First-principles data

At the r2SCAN level, SnGeC6 (space group P3m1) shows an E_form of 1.27 eV per atom. At the PBEsol level, YbCd2Sb2 (space group P-3m1) shows an E_form of -0.42 eV per atom. According to PBEsol, 2H-niobium diselenide (remark: doubtful: it includes the strain energy of another functional's geometry) has an E_form of -0.85 eV per atom. At the PET-MAD-S 1.6 (machine-learned potential) level, AgAuCuNbTe4 (space group P222) shows an E_form of -0.34 eV per atom. At the r2SCAN level, SrCa3Ag6Al2 (space group R3m) shows an E_form of -0.28 eV per atom. According to r2SCAN, SrHe2TiF6 (space group Fm-3m) has an E_form of -3.13 eV per atom. At the vdW-DF3-opt1 level, HfTiNbZn (space group P4mm) shows an E_form of -0.10 eV per atom. According to PBEsol, Ag2CuNbTe4 (space group P-42m) has an E_form of -0.22 eV per atom. According to mBEEF, CaAl3Ge (space group Cm) (remark: doubtful: it includes the strain energy of another functional's geometry) has an E_form of -0.25 eV per atom. According to LAK, Li6OTe2 (space group Fm-3m) (remark: doubtful: the cell isn't fully relaxed) has an E_form of -1.33 eV per atom. At the SevenNet-0 (machine-learned potential) level, RbLiSO4 (space group F-43m) shows an E_form of -1.92 eV per atom. According to mBEEF, BeCu2SnTe4 (space group I-42m) (remark: doubtful: it includes the strain energy of another functional's geometry) has an E_form of -0.25 eV per atom. At the r2SCAN+SOC level, Ag2CuSiSSe3 (space group Cm) (remark: doubtful: it includes the strain energy of another functional's geometry) shows an E_form of -0.31 eV per atom. At the PBEsol level, InGa3As3Sb (space group P3m1) shows an E_form of -0.19 eV per atom. At the HSE06 level, BaSn3O4 (space group P-62c) shows an E_form of -1.69 eV per atom. According to r2SCAN+SOC, Sn4AsI5 (space group C2/m) (remark: doubtful: it includes the strain energy of another functional's geometry) has an E_form of -0.47 eV per atom.